Simulation summary

Y/F co-substituted polar orthorhombic Hf0.5Zr0.5O2, Y at 6.25% of the cation sublattice and F at 3.12% of the anion sublattice, zero pressure, one Hf15Zr15Y2O62F2 SQS by HSE06 on r2SCAN+rVV10 geometries (remark: not checked against measurements) -> theoretical band gap (counting any defect levels) 5.71 eV
gaseous MoCl5(NHMe), name: pentachloro(methylamido)molybdenum by r2SCAN-D4//ωB97X-D3(BJ) (remark: not checked against measurements; the ion is at best metastable) -> adiabatic ionization energy 8.72 eV
Mo(NH2)F* → Mo(HF)(NH)* on the Mo/N-terminated β-Mo2N(001) surface by harmonic transition-state theory on rev-vdW-DF2 (remark: this method missed its lab check on barriers) -> log10 of the forward rate constant in s⁻¹ (200 °C) -10.5, log10 of the forward rate constant in s⁻¹ (300 °C) -6.0, log10 of the forward rate constant in s⁻¹ (400 °C) -2.9, log10 of the backward rate constant in s⁻¹ (300 °C) 9.8
the aqueous cleavage of the Mo-O bond of MoO2(OH)-OMoO2OH (a cluster model of MoO3) by H2O2 (keeping its O-O bond), 3 further explicit waters, etchant at 1 mol/L, a path on which the metal first binds the new group by r2SCAN-D4/SMD//B3LYP-D4 (remark: this method missed its lab check; the metal has fewer neighbors than in many solids, so may react far more easily than its film; the metal may hold too few waters; ωB97M-V's barriers on metals are below measured ones; forms with a further bridge, which can be much lower, were left out) -> Gibbs energy barrier at 25 °C (largest rise from the reactants or any minimum reached first) 35.0 kJ/mol, log10 of the Eyring rate per bond in s⁻¹ (25 °C, 1 mol/L of etchant) 6.7